Relaxed structures from a DFT study of a Si dangling bond (backed by three C) near the interface of SiO2 on the polar faces of 4H-SiC

They can include metastable forms and reference structures, such as a clean host or a free molecule. Learned potentials proposed many of the starting structures, and made any amorphous part.

A reaction's end (C91H8O63Si120), relaxed in HSE06:
282
Lattice="11.0972 0 0 -0.4268 11.089 0 -0.8096 0.6209 25.9901" pbc="T T T"
C 4.058 4.633 0.512
C 3.166 7.624 0.637
C 7.963 1.047 0.742
C 4.935 1.632 0.656
C 0.968 5.299 0.732
C 6.154 6.863 0.712
C 8.272 9.031 0.712
C 10.85 0.113 0.778
C 1.886 2.381 0.771
C 10.013 3.051 0.802
C 7.031 3.89 0.789
C 9.183 6.067 0.814
C 0.181 8.289 0.815
C 5.304 9.817 0.791
C 2.317 10.56 0.771
Si 3.627 2.896 1.243
Si 2.75 5.851 1.18
Si 5.734 5.129 1.303
Si 4.874 8.086 1.342
Si 7.032 10.327 1.282
Si 1.458 0.661 1.393
Si 6.596 2.175 1.362
Si 0.606 3.578 1.397
Si 8.736 4.319 1.401
Si -0.227 6.584 1.446
Si 7.852 7.321 1.358
Si 1.894 8.818 1.354
Si 9.98 9.499 1.388
Si 4.034 11.043 1.372
Si 9.632 1.365 1.51
C 2.749 5.842 3.13
C 6.593 2.151 3.244
C 3.62 2.898 3.168
C 5.726 5.111 3.201
C 7.874 7.319 3.239
C 4.876 8.072 3.223
C 1.904 8.805 3.239
C 7.033 10.313 3.198
C 4.034 11.036 3.248
C 1.468 0.668 3.269
C 9.601 1.387 3.341
C 0.618 3.608 3.271
C 8.734 4.357 3.27
C -0.223 6.571 3.296
C 9.998 9.521 3.267
Si 5.308 3.387 3.849
Si 2.341 4.125 3.827
Si 4.446 6.341 3.828
Si 6.59 8.572 3.839
Si 6.17 0.429 3.867
Si 3.184 1.179 3.863
Si 0.21 1.895 3.928
Si 8.297 2.633 3.896
Si 10.444 4.843 3.898
Si 7.436 5.595 3.859
Si 1.496 7.071 3.856
Si 9.58 7.803 3.893
Si 3.605 9.307 3.871
Si 0.618 10.025 3.886
Si 8.724 10.75 3.905
C 5.311 3.381 5.746
C 2.343 4.126 5.735
C 7.44 5.596 5.747
C 4.452 6.344 5.729
C 1.493 7.073 5.748
C 6.588 8.566 5.736
C 6.168 0.417 5.756
C 3.183 1.173 5.762
C 0.2 1.897 5.798
C 8.295 2.631 5.772
C 10.442 4.849 5.773
C 9.583 7.807 5.773
C 3.606 9.304 5.762
C 0.621 10.029 5.778
C 8.723 10.754 5.783
Si 1.481 0.669 6.406
Si 9.578 1.395 6.387
Si 6.584 2.138 6.379
Si 3.612 2.894 6.39
Si 0.64 3.629 6.383
Si 8.726 4.361 6.373
Si 5.727 5.112 6.362
Si 2.762 5.845 6.386
Si -0.216 6.578 6.373
Si 7.862 7.328 6.362
Si 4.882 8.067 6.373
Si 1.907 8.797 6.393
Si 10.01 9.531 6.401
Si 7.013 10.278 6.397
Si 4.036 11.026 6.393
C 8.729 4.357 8.247
C 5.723 5.114 8.243
C -0.211 6.583 8.246
C 7.859 7.335 8.234
C 1.478 0.672 8.291
C 9.576 1.393 8.258
C 6.579 2.128 8.259
C 3.612 2.888 8.286
C 0.645 3.63 8.258
C 2.759 5.844 8.279
C 4.884 8.066 8.267
C 1.907 8.798 8.28
C 10.011 9.537 8.283
C 7.013 10.282 8.287
C 4.034 11.023 8.286
Si 10.04 3.108 8.847
Si 6.989 3.86 8.833
Si 9.161 6.116 8.818
Si 7.873 0.92 8.915
Si 4.88 1.654 8.939
Si 1.909 2.403 8.925
Si 4.03 4.612 8.924
Si 1.055 5.348 8.914
Si 6.162 6.833 8.887
Si 3.186 7.566 8.924
Si 0.2 8.302 8.902
Si 8.296 9.048 8.899
Si 5.306 9.786 8.922
Si 2.331 10.524 8.918
Si -0.664 11.269 8.906
C 10.052 3.097 10.706
C 6.979 3.85 10.682
C 9.161 6.121 10.659
C 7.877 0.925 10.825
C 1.906 2.412 10.828
C 4.031 4.616 10.826
C 1.055 5.343 10.817
C 6.163 6.832 10.784
C 3.192 7.569 10.826
C 0.195 8.297 10.788
C 8.295 9.047 10.794
C 5.308 9.786 10.825
C 2.325 10.525 10.799
C -0.669 11.278 10.797
C 4.878 1.653 10.863
Si 8.729 4.358 11.084
Si 1.475 0.677 11.405
Si 9.587 1.431 11.447
Si 6.601 2.168 11.445
Si 5.763 5.093 11.386
Si -0.248 6.559 11.392
Si 7.881 7.295 11.367
Si 1.897 8.793 11.44
Si 10.019 9.545 11.378
Si 7.018 10.282 11.433
Si 3.599 2.907 11.498
Si 0.605 3.627 11.456
Si 2.753 5.857 11.492
Si 4.895 8.061 11.464
Si 4.017 11.001 11.475
C 8.733 4.336 12.808
C 1.471 0.683 13.263
C 5.813 5.085 13.266
C -0.295 6.523 13.267
C 7.894 7.269 13.282
C 1.881 8.803 13.293
C 10.017 9.556 13.261
C 7.021 10.281 13.331
C 9.584 1.455 13.426
C 6.619 2.181 13.377
C 0.562 3.633 13.408
C 2.773 5.871 13.382
C 4.918 8.057 13.407
C 4.021 10.986 13.395
C 3.579 2.921 13.455
Si 9.601 7.799 13.719
Si 10.191 4.799 13.829
Si 7.629 5.425 13.785
Si 8.352 2.882 13.865
Si 4.535 6.296 13.923
Si 6.658 8.526 13.938
Si 0.64 10.043 13.876
Si 8.732 10.781 13.907
Si 6.162 0.437 13.954
Si 3.16 1.15 13.954
Si 0.228 1.883 13.989
Si 5.341 3.417 13.954
Si 2.25 4.21 14.041
Si 3.544 9.221 14.023
Si 1.37 7.101 14.134
C 8.716 4.409 15.124
O 9.595 7.918 15.48
O 0.638 10.217 15.528
O 6.074 0.445 15.573
O 2.948 1.014 15.584
O 5.502 3.629 15.586
O 4.817 6.174 15.551
O 7.056 8.518 15.577
O 8.763 10.51 15.554
O 0.423 1.661 15.652
O 2.02 4.422 15.67
O 3.354 8.977 15.653
H -0.561 7.817 15.8
Si 1.522 0.545 16.212
H 8.695 4.444 16.21
Si 8.465 9.054 16.156
Si 5.186 4.918 16.512
Si 6.217 0.748 17.136
H 10.404 1.772 17.089
Si 2.402 5.133 17.079
O 2.442 6.744 17.07
Si 3.054 8.242 17.08
O 7.443 1.776 17.327
O 3.888 4.59 17.413
O 6.282 5.27 17.643
O 8.822 8.908 17.685
O 4.883 1.437 17.75
O 4.506 8.2 17.797
O 6.092 10.391 17.825
O 1.217 11.489 17.814
O 10.006 1.526 17.934
O 2.046 9.082 18.036
O 1.508 4.596 18.32
Si 8.605 2.148 18.383
O 8.724 3.769 18.51
Si 5.57 9.071 18.616
O 8.958 6.47 18.708
Si 8.394 7.97 18.944
Si 1.475 10.309 18.922
O 6.788 8.074 18.99
Si 4.547 2.214 19.138
Si 5.875 5.029 19.232
O 2.989 2.61 19.264
O 5.488 3.475 19.4
Si 8.695 5.06 19.486
Si 1.885 3.717 19.639
H 4.831 5.929 19.71
O 0.068 10.013 19.654
O 8.175 1.449 19.777
O 4.899 9.577 19.978
O 7.218 5.227 20.12
O 2.523 10.633 20.136
O 0.53 3.011 20.177
O 4.945 1.17 20.294
O 9.041 8.595 20.263
O 9.782 4.846 20.65
Si 4.064 10.763 20.663
Si -1.002 9.686 20.818
O 2.438 4.656 20.869
Si 8.675 1.158 21.28
Si -0.508 3.592 21.288
O 9.248 10.97 21.31
O 9.548 2.452 21.728
O 1.056 6.689 21.764
O -0.237 9.003 22.069
O 7.35 0.933 22.202
Si 1.661 5.239 22.173
O 4.523 10.672 22.214
O 0.422 4.208 22.483
Si 0.2 7.626 22.767
Si 5.624 11.525 23.063
O 9.976 6.785 23.222
O 2.539 5.489 23.508
O 5.219 1.565 23.834
O 1.151 7.916 24.048
O 8.834 4.46 24.126
O 4.126 3.699 24.242
O 9.753 2.031 24.337
O 5.074 5.997 24.324
O 3.934 8.188 24.286
O 6.674 8.249 24.302
O 2.376 10.117 24.349
O 6.167 10.653 24.296
O 2.628 1.583 24.382
O 8.711 10.378 24.357
O -0.002 11.254 24.351
Si 9.592 5.875 24.494
Si 3.682 5.172 24.617
Si 4.082 2.202 24.762
Si 5.316 7.517 24.838
Si 2.439 8.564 24.78
Si 7.313 9.676 24.849
Si 1.498 11.325 24.921
Si 9.631 11.63 24.908
Si 8.795 3.121 25.07
O -0.097 5.669 25.311
O 7.444 2.145 25.356
O 8.553 6.761 25.372
H 0.994 3.009 25.668
H 6.252 4.498 25.685
H -0.648 8.866 25.711
H 4.465 10.449 25.689
